DFT results

1. MgAlCrS4 in Imma: HSE06 computed band gap 2.21 eV